- gaseous Ti(MeCp)(OMe)3: PBE0-D3(BJ) dipole moment 0.92 D, ε$_{HOMO}$ -6.73 eV, calculated HOMO-LUMO separation 6.04 eV, zero-point energy (ZPE) 623.2 kJ/mol, standard-state entropy at 298 K 553 J/(mol K), harmonic frequency of the strongest IR band 1194 cm⁻¹
- gaseous ZnH(C2H5): ωB97X-D3(BJ) dipole moment 0.54 D
- gaseous WOF4(PMe3): PBE0-D3(BJ) dipole moment 5.94 D, ε$_{HOMO}$ -7.72 eV, calculated HOMO-LUMO separation 4.82 eV, zero-point energy (ZPE) 333.3 kJ/mol, standard-state entropy at 298 K 514 J/(mol K), harmonic frequency of the strongest IR band 659 cm⁻¹
- gaseous CH3CH2OH: ωB97X-D3(BJ) dipole moment 1.66 D
- gaseous In(OSiMe3)3: PBE0-D3(BJ) dipole moment 0.01 D, ε$_{HOMO}$ -7.84 eV, calculated HOMO-LUMO separation 6.03 eV, zero-point energy (ZPE) 904.8 kJ/mol, standard-state entropy at 298 K 783 J/(mol K), harmonic frequency of the strongest IR band 923 cm⁻¹
- gaseous SnCpCl3: PBE0-D3(BJ) dipole moment 3.08 D, ε$_{HOMO}$ -7.18 eV, calculated HOMO-LUMO separation 4.66 eV, zero-point energy (ZPE) 228.3 kJ/mol, standard-state entropy at 298 K 444 J/(mol K), harmonic frequency of the strongest IR band 378 cm⁻¹
- gaseous SbH2(OiPr): PBE0-D3(BJ) dipole moment 0.95 D, ε$_{HOMO}$ -7.53 eV, calculated HOMO-LUMO separation 6.51 eV, zero-point energy (ZPE) 292.5 kJ/mol, standard-state entropy at 298 K 370 J/(mol K), harmonic frequency of the strongest IR band 1908 cm⁻¹
- gaseous Zn(HCOO)(CH3): ωB97X-D3(BJ) dipole moment 0.11 D
- an isolated pair of neutral Cl and Ni atoms, lowest electronic state found, positive if the Ni end is positive: scalar-relativistic r2SCAN dipole moment at a separation of 0.2 Å 0.92 D, dipole moment at a separation of 0.25 Å 0.63 D, dipole moment at a separation of 0.3 Å -4.14 D, dipole moment at a separation of 0.35 Å -3.07 D, dipole moment at a separation of 0.4 Å -2.97 D, dipole moment at a separation of 0.45 Å -2.83 D
- rubidium–bismuth neutral-atom pair in isolation, for the lowest state found, signed by the polarity of the bismuth end: scalar-relativistic r2SCAN dipole moment at a separation of 0.8 Å -4.48 D, dipole moment at a separation of 0.9 Å -4.41 D, dipole moment at a separation of 1 Å -4.70 D, dipole moment at a separation of 1.1 Å -5.20 D, dipole moment at a separation of 1.2 Å -5.71 D, dipole moment at a separation of 1.3 Å -6.10 D
- titanium–silver neutral-atom pair in isolation, for the lowest state found, signed by the polarity of the silver end: scalar-relativistic r2SCAN dipole moment at a separation of 0.25 Å 0.60 D, dipole moment at a separation of 0.3 Å 1.23 D, dipole moment at a separation of 0.35 Å 1.29 D, dipole moment at a separation of 0.4 Å 1.50 D, dipole moment at a separation of 0.45 Å 2.07 D, dipole moment at a separation of 0.5 Å -2.94 D
- gaseous HfBr(NMe2)2, name: bromobis(dimethylamido)hafnium: ωB97M-V without VV10//ωB97X-D3(BJ) dipole moment 3.16 D
- gaseous GaMe2(OSiH3), name: dimethyl(siloxo)gallium: ωB97M-V without VV10//ωB97X-D3(BJ) dipole moment 2.38 D
- gaseous Sn(nBu)Cl2, name: butyldichlorotin: ωB97M-V without VV10//ωB97X-D3(BJ) dipole moment 3.55 D
- gaseous AlBrI, name: bromoiodoaluminium: ωB97M-V without VV10//ωB97X-D3(BJ) dipole moment 1.42 D
- gaseous [Sc(OtBu)3]2: PBE0-D3(BJ) dipole moment 0.77 D, ε$_{HOMO}$ -7.08 eV, calculated HOMO-LUMO separation 6.49 eV, zero-point energy (ZPE) 1979.0 kJ/mol, standard-state entropy at 298 K 1094 J/(mol K), harmonic frequency of the strongest IR band 1070 cm⁻¹